When a-In-Ga-Zn-O (In:Ga:Zn = 4:1:1) containing an O_i defect (at a site where it rests at charge 0 as a peroxide ion, with O bonded to In at 2.12 Å, In at 2.29 Å, and O bonded to Ga at 2.07 Å, In at 2.17 Å, In at 2.49 Å, Fermi level at the conduction band minimum, against ½O2) is calculated with r²SCAN (remark: a learned potential made the glass; not checked against measurements, and a related check on crystals missed; one site in one model; includes a lasting rearrangement of the glass), the formation energy (charge -2) is -0.66 eV.
When SiH2Cl on Co/Si-terminated CoSi2(110) is calculated with RPBE//rev-vdW-DF2 (remark: the same calculation in rev-vdW-DF2 missed its lab check), the formation energy (against SiH4(g), HCl(g) and H2(g)) is -1.19 eV.
We ran rev-vdW-DF2 on CH2C(CH2)N on Al-terminated θ-CuAl2(001) (remark: this method missed its lab check; the surface itself rearranges) and found that its formation energy (against CH4(g), NH3(g) and H2(g)) is 1.71 eV.
We ran r²SCAN on interstitial F in amorphous In-Ga-Zn oxide (In:Ga:Zn = 2:1:2) (at a site where it rests at charge -1 as a fluoride ion, with F bonded to Zn at 2.06 Å, Zn at 2.09 Å, In at 2.37 Å, Fermi level at the conduction band minimum, against ½F2) (remark: a learned potential made the glass; not checked against measurements; one site in one model) and found that its formation energy (charge -1) is -2.96 eV.
When oxygen vacancy (V_O) in a-InGaZnO4 (mean over 8 sites with 1 In + 1 Ga + 1 Zn around the O site, Fermi level at the conduction band minimum, against ½O2) is calculated with HSE (remark: a learned potential made the glass; not checked against measurements), the formation energy (charge +2) is 3.19 eV.
When PO on Mo(110) is calculated with rev-vdW-DF2 (remark: this method missed its lab check), the formation energy (against H2O(g), PH3(g) and H2(g)) is -2.48 eV.
When the N_O defect in a-In-Ga-O (In/Ga = 1/1) (for EF at the conduction band minimum and ½N2 and ½O2 reservoirs, at the oxygen site formerly bound to gallium at 1.98 and 2.04 Å and indium at 2.16 and 2.54 Å) is calculated with HISS (remark: a learned potential made the glass; not checked against measurements, and a related check on crystals missed; a single hole may be bound too weakly; one site in one model), the formation energy (charge 0) is 4.81 eV.
When F interstitial in amorphous In2O3 (fluoride site in the -1 state, F bound to 3 In (2.13, 2.24, 2.63 Å), EF at the CB edge, vs. ½F2) is calculated with HISS (remark: a learned potential made the glass; not checked against measurements; one site in one model), the formation energy (charge -1) is -3.95 eV.
We ran optB88-vdW//rev-vdW-DF2 on CH3O* on mixed Ru/Si-terminated RuSi(110) (CsCl structure) (remark: the same calculation in rev-vdW-DF2 missed its lab check) and found that its formation energy (against CH4(g), H2O(g) and H2(g)) is 0.40 eV.
We ran optB88-vdW//rev-vdW-DF2 on chain-C6 adsorbed on Si-terminated NiSi2(111) (chain-C6: a chain of bare carbon atoms) (remark: the same calculation in rev-vdW-DF2 missed its lab check; the surface itself rearranges) and found that its formation energy (against CH4(g) and H2(g)) is 11.76 eV.
We ran rev-vdW-DF2 on Nb(CO)4 adsorbed on Si-terminated NbSi2(10-12) (remark: this method missed its lab check; the surface itself rearranges) and found that its formation energy (against Nb(s), CH4(g), H2O(g) and H2(g)) is 5.64 eV.
We ran DD-PBE0 on one added water molecule (whole or as two hydroxyls) in amorphous In-Ga-Zn oxide (In:Ga:Zn = 1:1:2) (at a site beside a void where it rests at charge 0 as two hydroxyls, with O bonded to Ga at 1.91 Å, In at 2.13 Å, and O bonded to Zn at 1.98 Å, In at 2.21 Å, Fermi level at the conduction band minimum, against water vapour) (remark: a learned potential made the glass; not checked against measurements, and a related check on crystals missed; without dispersion; one site in one model; includes a lasting rearrangement of the glass) and found that its formation energy (charge 0) is -1.09 eV.